Simulation summary

## RhRuCoTa (#47)
r²SCAN results
states at Fermi level with spin-orbit coupling: 0.71 per eV per atom
cohesive energy with spin-orbit coupling: 6.20 eV/atom

## SnIr4SrP2 (#123)
r²SCAN results
states at Fermi level with spin-orbit coupling: 0.33 per eV per atom